formula & space group & case & functional & result \\
\hline
WMo$_{2}$S$_{6}$ & - & free-standing 2D crystal & PBEsol & electron effective mass 0.41 electron masses \\
W$_{2}$S$_{3}$ & P2$_{1}$/m & (001) biaxial strain, ε = -0.5% & MVS & density of states within about 0.2 eV of the Fermi level 0.294 states/eV per atom \\